First-principles data

Compound & Case & Functional & Remark & Electron effective mass [m_e] \\
\hline
α-quartz GeO₂ & +1.5% biaxial strain parallel to (112̄0), zero out-of-plane strain & GGA-PBE & - & 0.43 \\
paraelectric SbSI & -1.2% strain applied along the [010] axis & r²SCAN+D3(BJ) & doubtful: the result may have an error that comes from the set-up or the analysis & 0.37 \\